Calculated properties

Within HSE06, SnAl4O7 (#31) is found to have a calculated largest E_g near the Fermi energy of 4.672 eV and a calculated gap between the highest occupied and lowest unoccupied levels of 4.672 eV.